Computed values

With HSE06, we obtain for VNbMo4 (space group P-3m1) a volume of 15.3 Å³ per atom.

With PBEsol, we obtain for CaSn$_{2}$ (space group Cmcm) a volume of 26.5 Å³ per atom.